DFT results

According to MACE-MPA-0 (machine-learned potential), GaCr3Mn2S8 in R-3m (remark: not the ground state) has an arithmetic mean of the Voigt and Reuss shear moduli of 24.76 GPa, a Hill-averaged Young's modulus of 66.97 GPa, a single-crystal elastic constant C11 of 119.6 GPa, a single-crystal elastic constant C12 of 59.86 GPa, a single-crystal elastic constant C13 of 50.33 GPa and a single-crystal elastic constant C33 of 121.5 GPa.
At the OFR2 level, YCoRuGe2 in I-4m2 shows an atomic volume of 16.4 Å³ per atom.
According to HSE, InCuCo in I4mm has a single-crystal elastic constant C13 of 125.7 GPa, a single-crystal elastic constant C33 of 163.8 GPa, a single-crystal elastic constant C44 of 74.29 GPa, a ν_H of 0.338, an aggregate compressional wave velocity V_P of 4.639 km/s and a S-wave velocity of the polycrystalline material of 2.294 km/s.
According to r²SCAN, MgCdSe2 in Amm2 (+1% biaxial strain in the (100) plane, other dimensions held) has a computed E_g^dir of 1.856 eV.
According to SevenNet-0 (machine-learned potential), Hf4CO in I41md has an atomic volume of 15.9 Å³ per atom.
According to DD-r²SCANH, HfAg3F7 in Cm has a computed bandgap of 5.08 eV.
At the PBEsol+DMFT level, W3Ni in Pm-3n shows a computed bandgap of 0.00 eV.
At the rev-vdW-DF2 level, IrRuHf2 in Fm-3m shows an electronic DOS in a window of about ±0.2 eV centered on the Fermi energy of 0.874 states/eV per atom, an average v_F of 4.002 10⁵ m/s, a single-crystal elastic constant C11 of 193.2 GPa, a single-crystal elastic constant C12 of 216.8 GPa and a single-crystal elastic constant C44 of 79.42 GPa.
At the rMS-RPBEl level, LiN3 in R-3m shows an atomic volume of 12.1 Å³ per atom.
According to GGA-PBEsol, NbAg8 in I4/mmm has a lowest optical phonon frequency at Γ (imaginary shown as negative) of 78.36 cm^-1.
According to HSE, Mg4SSe3 in Amm2 has a lattice parameter a of 4.151 Å, a cell parameter along the b axis of 8.307 Å, a c-axis lattice parameter of 11.74 Å, a density of 3.004 g/cm³, an average nearest-neighbour interatomic distance of 2.514 Å and a minimum first-shell coordination distance d_min of Se of 2.550 Å.
At the WC level, CaLaRh4Ge4 in P4/mmm shows an electronic DOS in a window of about ±0.2 eV centered on the Fermi energy of 0.450 states/eV per atom.